r²SCAN predicts that BaNiC2 (Amm2) has an electron mass (along b) of 1.1 m_e, an electron mass (along a) of 1.2 m_e and an electron mass (along c) of 1.4 m_e.

r2SCAN+U+rVV10 predicts that C12H24Cl2N4NiO18Sr2 (P-1, triclinic) has an electron mass (at 6° from a) of 13 m_e.

r²SCAN gives GdTa3O9 (P21/m, monoclinic) an electron mass (along b) of 0.67 m_e, an electron mass (at 22° from c) of 1.1 m_e and an electron mass (at 22° from the normal to the bc plane) of 2.9 m_e.

r2SCAN+rVV10 predicts that BiI3 (P-31m) has an electron mass (in the ab plane) of 0.43 m_e and an electron mass (along c) of 1.1 m_e.

r2SCAN+rVV10 predicts that SrCa2SnS4 (P2/m, monoclinic) has an electron mass (along b) of 0.36 m_e, an electron mass (at 2° from [101]) of 0.39 m_e and an electron mass (at 2° from [10−1]) of 1.1 m_e.

r²SCAN predicts that Mg2NbN3 (C2/m) has an electron mass (at 3° from [10−1]) of 1.3 m_e and an electron mass (across that direction) of 0.34 m_e.

r2SCAN+U gives RbLiUCl6 (P-31c, trigonal) an electron mass (in the ab plane) of 29 m_e.

r2SCAN+rVV10 gives Y4N2Te3 (C2/m, monoclinic) an electron mass (along b) of 0.20 m_e, an electron mass (at 6° from [10−1]) of 0.63 m_e and an electron mass (at 27° from the normal to the ab plane) of 5.2 m_e.